(101) face of alpha-cristobalite SiO2 carrying 4.9 hydroxyls per square nanometre as single silanols, N atom (in a molecule with no bond to the surface; bonded to C and N; accepting an H bond from O) of intact adsorbed 1,2,4-triazole, adsorbed at an areal density of 0.61/nm² / r2SCAN+rVV10 / d(N–C) 1.32 Å / bond length d(N-N) 1.35 Å / accepted H-bond length (H···acceptor, O donor) 1.82 Å / z coordinate relative to the highest non-hydrogen atom of the slab without adsorbate 1.5 Å